Simulation summary

PET-MAD, in a cluster expansion on structures that the potential relaxed and DFT didn't predicts that La2BiTe3 (space group P-4m2) (pair: Bi Te) (remark: not scaled to DFT) has a DFT-scaled ordering energy (ML potential cluster expansion) of 97 meV/atom.

PET-OMATPES, in a cluster expansion on structures that the potential relaxed and DFT didn't gives Ta2CoNi4 (space group C2/m) (pair: Co Ni) (remark: not scaled to DFT) a DFT-scaled ordering energy (ML potential cluster expansion) of 4 meV/atom.